At the optB88-vdW//rev-vdW-DF2 level, *CHCHCHCHCC + *O → *CCHCHCHCC + *OH on Mo(111) (remark: the same calculation in rev-vdW-DF2 missed its lab check) shows an activation energy relative to the separately adsorbed reactants of 0.75 eV. According to optB88-vdW//rev-vdW-DF2, the reaction Rh(EtCp)(cod)* + O* → Rh(cyclo[CCH2CH2CHCHCH2CH2CH])(EtCp)* + OH* on Rh(211) (cod: 1,5-cyclooctadiene) (remark: the same calculation in rev-vdW-DF2 missed its lab check; the barrier may be far too high, as the path may not begin at the reactant's lowest pose) has an activation energy relative to the separately adsorbed reactants of 0.96 eV.